Computed values

crystal, space group, case, functional, remark, result
SnZnMgGeO6, No. 146, -, DFT (PBEsol), doubtful, directional harmonic mean hole mass ⟨1/mh*⟩⁻¹ 2.390 m₀
4H-germanium, -, "neutral vacancy (site 2 of 2), 32-atom cell, from the pure elements", MS2, doubtful: it includes the strain energy of another functional's geometry, formation energy E_f 2.78 eV
β-PtI2, P21/c, "(001) surface, 10.0 Å film", DFT (PBEsol), -, surface formation energy 0.47 J/m²
InTaS2, No. 187, "(11-20)-oriented surface, 5.0 Å film", DFT (PBEsol), doubtful, density of electronic states g(E) within roughly 0.2 eV on either side of the Fermi level 0.525 states/eV per atom
In3Ni2, No. 164, "(0001)-oriented surface, 5.4 Å film", DFT (r2SCAN), doubtful: it includes the strain energy of another functional's geometry, surface formation energy 1.12 J/m²
aluminum sulfide, No. 9, "neutral vacancy on the S sublattice (site 1 of 3), 30-atom cell, S-rich", DFT (PBE), -, formation energy E_f 2.69 eV
Zn2SSe, R3m, "(11-20) surface, 5.8 Å film", DFT-LDA, -, calculated energy gap 2.32 eV
half-Heusler yttrium platinum bismuthide, -, "(1 1 0)-oriented surface, 9.5 Å film", DFT (PBEsol), doubtful: the gap is so narrow that the bands may be crossed or inverted, calculated min. direct gap 0.044 eV
GaIn5As2PSb3, No. 6, -, PBE+D4, doubtful: it includes the strain energy of another functional's geometry, alloy formation enthalpy from the Pm parent compounds In5GaAs3Sb3 and In5GaP3Sb3 -1.381 meV per atom
CuAuTi2, No. 99, -, DFT (PBEsol), -, volume 15.1 Å3/atom
WMo3S4Se4, P3m1, "neutral S vacancy (site 1 of 4), 36-atom cell, from the pure elements", MACE-MPA-0 (machine-learned potential), doubtful: it includes the strain energy of another functional's geometry, formation energy E_f 3.03 eV
Ca4SiI2Br2, No. 111, -, PET-OMAD-S (machine-learned potential), -, heat of formation -1.17 eV/atom
rock-salt VC, Fm-3m, "(001) surface, 14.4 Å film", DFT-LDA, -, density of electronic states g(E) within roughly 0.2 eV on either side of the Fermi level 0.572 states/eV per atom
ilmenite CdSnO3, R-3, "(0001) surface, 20.0 Å film", DFT (PBEsol), -, surface formation energy 0.58 J/m²
AlGaNAs, No. 156, "(11-20)-oriented surface, 5.3 Å film", DFT (PBEsol), -, electron affinity χ 4.20 eV
Nb2Ta2BC, No. 164, "(10-10)-oriented surface, 8.1 Å film", DFT-LDA, -, surface formation energy 3.55 J/m²
Zn4Cd2PtPdSc4, No. 8, -, PET-OMAD-S (machine-learned potential), -, modulus of rigidity (Hill average) 44.85 GPa; Hill-averaged Young's modulus 117.5 GPa; highest Γ-point phonon frequency of the simulation cell 283.4 cm^-1; alloy formation enthalpy from the Amm2 parent compounds Sc2PtCdZn2 and Sc2PdCdZn2 -0.349 meV per atom
Sr3BaF8, No. 221, -, DFT (PBE), -, average electron effective mass 0.52 m₀
Ga3AsN2, No. 36, -, r2SCAN+rVV10, doubtful: it includes the strain energy of another functional's geometry, heat of formation -0.46 eV/atom
AlGa2As3, No. 44, -, PBE0@PBE, -, calculated largest energy gap near the Fermi level 2.267 eV; calculated HOMO-LUMO gap 2.267 eV
B1 calcium selenide, -, "(0 0 1)-oriented surface, 5.9 Å film", DFT (PBEsol), -, surface formation energy 0.42 J/m²
MgSnBi2, R3m, "(11-20) surface, 9.7 Å film", DFT (PBE), -, mean nearest-neighbour (NN) spacing 2.893 Å; extent of the slab's atomic coordinates along the surface normal 8.467 Å; separation of the closest pair of atoms 2.838 Å
TiGeSi2C2Sn2, P3m1, -, DFT (r2SCAN), doubtful: the cell and its end members may not have kept one structure, alloy formation enthalpy from the P3m1 parent compounds GeSiCSn and TiSiCSn 26.31 meV per atom
γ-germanium nitride, No. 227, "S-for-N substitution, 1 in 16", PET-OMAD-S (machine-learned potential), -, substitutional energy 1.83 eV